formula; system; functional; remark; Fermi-contact term A_iso for H-1, atom of highest spin density, q = -1 [MHz]
B on Si's site with added H near the interface of pseudomorphic Si0.75Ge0.25 on Si(001); 0.7 Å into the Si0.75Ge0.25 from interface 1; HSE; "one site in one model; the passivant doesn't stay bonded at the defect; this method missed its lab check"; 495.4